Computed values

According to r²SCAN ΔSCF, an O atom (neighbours Ga at 1.87 Å (which has 4 O), Ga at 1.88 Å (4 O), In at 2.20 Å (6 O)) in InGaZnO4 (amorphous, quench rate = 270 K/ps) (defect-free, quenched sample 2) (remark: not checked against measurements; a learned potential made the glass) has a core-level O 1s binding-energy shift (relative to its element's mean in the defect-free film) of 0.18 eV.

According to r²SCAN ΔSCF on r²SCAN+rVV10 geometries, an O atom (in a molecule with no bond to the surface; bonded to C and Si; accepting an H bond from O; one of 2 alike) of intact adsorbed Si(nPr)(OMe)3 on a-SiO2 (4.1 OH/nm²) (coverage 0.69 per nm²) (remark: not checked against measurements; one small patch, and a learned potential made the glass; the surface is metastable, as it has a lower form) has a core-level O 1s binding-energy shift (relative to O bonded to C and Si in gaseous Si(nPr)(OMe)3) of 0.36 eV, an initial-state part of the O 1s shift (relative to O bonded to C and Si in gaseous Si(nPr)(OMe)3) of 1.17 eV and a final-state (screening) part of the O 1s shift (relative to O bonded to C and Si in gaseous Si(nPr)(OMe)3) of -0.81 eV.

According to LAK ΔSCF on r²SCAN geometries, an O atom (bonded to 3 Al at 1.80 to 2.02 Å and 1 Ti at 2.10 Å; 2.0 Å into the amorphous Al2O3 from the electrode's outer plane) in a stack of amorphous Al2O3 between TiN(001) electrodes (remark: atoms' shifts narrowly missed their lab check; one small model of the interface; the stack has a lower, rebuilt form; the shift's zero is unsure by a few tenths of an eV) has a core-level O 1s binding-energy shift (relative to the mean line 3 to 5.5 Å from the metal in the amorphous Al2O3) of -0.94 eV.

According to HSE06 ΔSCF, an O atom (bonded to 1 H at 0.98 Å and 2 Si at 1.77 to 1.78 Å; bonded to the added H; 4.8 Å into the amorphous SiO2 from the interface) at interstitial H (charge +1; 5.4 Å into the amorphous SiO2 from the interface) in a stack of structural model 2 of SiO2 on (001)-oriented Si (remark: atoms' shifts narrowly missed their lab check; one small model of the interface) has a core-level O 1s binding-energy shift (relative to the same atom without the defect) of 4.03 eV.

According to r²SCAN ΔSCF, an O atom (of a hydroxyl; neighbours In at 2.15 Å (which has 6 O), In at 2.18 Å (6 O), In at 2.54 Å (6 O); H at 0.993 Å; 0.99 Å from the defect) at interstitial H (charge +1; as a hydroxyl; nearest metals In at 2.6 Å, Zn at 2.6 Å, In at 2.7 Å, In at 2.9 Å and In at 3.0 Å) in amorphous oxide of In and Zn in the atomic ratio 1:1 (remark: a learned potential made the glass; includes a lasting rearrangement of the glass; without the cell's charged background, about 0.2 eV higher per unit of positive charge) has a core-level O 1s binding-energy shift (relative to its element's mean in the defect-free film) of 1.39 eV.

At the LAK ΔSCF on r²SCAN geometries level, an O atom (neighbours In at 2.07 Å (which has 6 O), In at 2.08 Å (5 O), In at 2.19 Å (3 O); 3.32 Å from the defect) at an O vacancy holding one H (charge -1; as H on metal; the missing O was bonded to 3 In; nearest metals In at 1.4 Å, In at 2.1 Å, In at 2.3 Å, Zn at 2.9 Å and Zn at 3.3 Å) in In-Ga-Zn oxide (amorphous, 4:2:3 metal atomic ratio) (remark: not checked against measurements; a learned potential made the glass; it may ionize in a larger cell; metals trap two of the electrons, and in HSE06 such forms are almost never as stable as charge +1; without the cell's charged background, about 0.2 eV higher per unit of positive charge) shows a core-level O 1s binding-energy shift (relative to its element's mean in the defect-free film) of -0.89 eV.

According to r²SCAN ΔSCF on r²SCAN+rVV10 geometries, an O atom (in O3Ru; bonded to Ru, and to Al and Ru of the surface) of reacted RuO4 (split into O2Ru (on Al and Ru) and 2 × O (on Al and Ru)) on clean RuAl(110) (coverage 1.00 per nm²) (remark: not checked against measurements; other products may be lower) has a core-level O 1s binding-energy shift (relative to O bonded to Ru in gaseous RuO4, after adding the adsorbate-free surface's work function) of -4.64 eV, an initial-state part of the O 1s shift (relative to O bonded to Ru in gaseous RuO4, after adding the adsorbate-free surface's work function) of -1.74 eV and a final-state (screening) part of the O 1s shift (relative to O bonded to Ru in gaseous RuO4, after adding the adsorbate-free surface's work function) of -2.90 eV.

According to PBEsol ΔSCF on r²SCAN geometries, an O atom (bonded to 2 Si at 1.61 to 1.62 Å with an angle of 146°; 2.5 Å from the defect's centre; 3.5 Å into the amorphous SiO2 from the electrode's outer plane) at F on O's site (2.4 Å into the amorphous SiO2 from the electrode's outer plane) in a stack of amorphous SiO2 capacitor with Ru(0001) electrodes and 1.1 excess O atoms per nm² (remark: atoms' shifts narrowly missed their lab check; one small model of the interface; the shift's zero is unsure by a few tenths of an eV) has a core-level O 1s binding-energy shift (relative to the mean line 3 to 5.5 Å from the metal in the amorphous SiO2 without the defect) of 0.51 eV, an initial-state part of the O 1s shift (relative to the mean line 3 to 5.5 Å from the metal in the amorphous SiO2 without the defect) of 0.35 eV and a final-state (screening) part of the O 1s shift (relative to the mean line 3 to 5.5 Å from the metal in the amorphous SiO2 without the defect) of 0.16 eV.